First-principles data

Compound, Space group, Case, Method, Remark, Result
LiCo2O4, Imma, -, GGA-PBEsol, not the ground state, DOS within ~0.4 eV of E_F 0.673 states/eV per atom; spin polarization around the Fermi energy 7.44 %
GaAlP2, R3m, +1.2% biaxial strain in the (0001) plane, r2SCAN+D4, -, E_strain 3.702 meV atom⁻¹; mean biaxial stress (tension positive) 2.402 GPa
wurtzite gallium(III) arsenide, -, "ε_[1-100] = -0.8%, uniaxial", GFN1-xTB (tight binding), -, "E_strain 0.382 meV atom⁻¹; uniaxial stress (+ tensile, − compressive) -0.654 GPa"
Sr2GeTe3, P-3m1, -, SevenNet-0 (machine-learned potential), -, volume 34.0 A^3/atom